## monoclinic ZrTi<sub>5</sub>N<sub>4</sub>O<sub>6</sub> in Cm, +1% biaxial strain in the (001) plane, other dimensions held
DFT-PBE results
computed electronic band gap: 1.67 eV

## trigonal CdGeN<sub>2</sub> in P3m1, +1% biaxial strain in the (0001) plane
DFT-PBE results
cell volume per atom: 14.2 Å³ per atom